r2SCAN shifted to the HSE06 gap run on GaAl3As4 in P-43m, #215 finished: long-wavelength index of refraction = 2.92, optical dielectric constant = 8.52, index of refraction at 589 nm = 3.28, photon energy at which the direct absorption coefficient reaches 1 μm⁻¹ = 2.11 eV, calculated optical absorption onset relative to Eg = 0.21 eV, photon energy at which the direct absorption coefficient reaches 10 μm⁻¹ = 3.17 eV; vs experimental value: Al0.75Ga0.25As (alloy, F-43m): refractive index 3.08 (film, at 1310 nm, m-line grating coupling)